First-principles data

Formula & System & Theory & Remark & NQCC C_Q for ¹⁷O [MHz] \\
\hline
amorphous InGaZnO4 (a-InGaZnO4) & O atom (bonded to 2 In and 1 Ga; to 1 In and 2 Ga without the defect; 1.87 Å from the defect) at an O vacancy (charge +2; the missing O was bonded to 3 In and 1 Ga; nearest metals In at 2.2 Å, Ga at 2.2 Å, In at 2.4 Å, In at 2.9 Å and Zn at 3.5 Å) & LAK on r²SCAN geometries & such values missed their lab check; a learned potential made the glass & 4.24 \\